Crystal	Space group	Functional	Result
Li3FeSiO5	Pna2_1	r²SCAN+U	average QTAIM atomic volume of Li 3.1 Å^3; average QTAIM atomic volume of Fe 9.2 Å^3; average QTAIM atomic volume of Si 2.8 Å^3; average QTAIM atomic volume of O 16.3 Å^3
Ca3Au3Al8	C2/m	r²SCAN	average QTAIM atomic volume of Ca 13.5 Å^3; average QTAIM atomic volume of Au 35.4 Å^3; average QTAIM atomic volume of Al 15.7 Å^3
Ca3PdIn3Si2	P-62m	r²SCAN	average QTAIM atomic volume of Ca 14.1 Å^3; average QTAIM atomic volume of Pd 25.4 Å^3; average QTAIM atomic volume of In 24.7 Å^3; average QTAIM atomic volume of Si 30.7 Å^3
LaSc2Zn	P4/mmm	r²SCAN	average QTAIM atomic volume of La 34.7 Å^3; average QTAIM atomic volume of Sc 17.0 Å^3; average QTAIM atomic volume of Zn 28.9 Å^3
MnCr2HfS6	R3	r²SCAN	average QTAIM atomic volume of Mn 11.0 Å^3; average QTAIM atomic volume of Cr 9.9 Å^3; average QTAIM atomic volume of Hf 12.2 Å^3; average QTAIM atomic volume of S 23.8 Å^3
ErAu	Pm-3m	r²SCAN	average QTAIM atomic volume of Er 15.8 Å^3; average QTAIM atomic volume of Au 28.4 Å^3
NaTlBaO3	C2/c	r²SCAN	average QTAIM atomic volume of Na 8.2 Å^3; average QTAIM atomic volume of Tl 18.1 Å^3; average QTAIM atomic volume of Ba 24.1 Å^3; average QTAIM atomic volume of O 15.8 Å^3
Co2HTeO6	P1	r²SCAN+U	average QTAIM atomic volume of Co 9.2 Å^3; average QTAIM atomic volume of H 2.1 Å^3; average QTAIM atomic volume of Te 8.7 Å^3; average QTAIM atomic volume of O 12.9 Å^3
Hf3Zr3FeSn2	P-62m	r²SCAN	average QTAIM atomic volume of Hf 19.3 Å^3; average QTAIM atomic volume of Zr 17.3 Å^3; average QTAIM atomic volume of Fe 21.5 Å^3; average QTAIM atomic volume of Sn 29.2 Å^3
Sr2NiF7	P2_1/c	r²SCAN+U	average QTAIM atomic volume of Sr 16.3 Å^3; average QTAIM atomic volume of Ni 7.0 Å^3; average QTAIM atomic volume of F 13.6 Å^3
LaCrTe3	Pnma	r²SCAN+rVV10	average QTAIM atomic volume of La 22.8 Å^3; average QTAIM atomic volume of Cr 12.4 Å^3; average QTAIM atomic volume of Te 34.8 Å^3
RbCuF4	P2_1/c	r²SCAN	average QTAIM atomic volume of Rb 26.3 Å^3; average QTAIM atomic volume of Cu 7.6 Å^3; average QTAIM atomic volume of F 14.3 Å^3
Sr2CoScPO3	P4/nmm	r²SCAN	average QTAIM atomic volume of Sr 17.0 Å^3; average QTAIM atomic volume of Co 12.8 Å^3; average QTAIM atomic volume of Sc 8.5 Å^3; average QTAIM atomic volume of P 22.3 Å^3; average QTAIM atomic volume of O 15.1 Å^3
Hg2GaCl	P2_1/m	r²SCAN+rVV10	average QTAIM atomic volume of Hg 26.5 Å^3; average QTAIM atomic volume of Ga 20.1 Å^3; average QTAIM atomic volume of Cl 27.4 Å^3
LaAu2Ge2	P4/nmm	r²SCAN	average QTAIM atomic volume of La 22.5 Å^3; average QTAIM atomic volume of Au 23.6 Å^3; average QTAIM atomic volume of Ge 17.8 Å^3
NbPd5	Cmmm	r²SCAN	average QTAIM atomic volume of Nb 12.5 Å^3; average QTAIM atomic volume of Pd 15.8 Å^3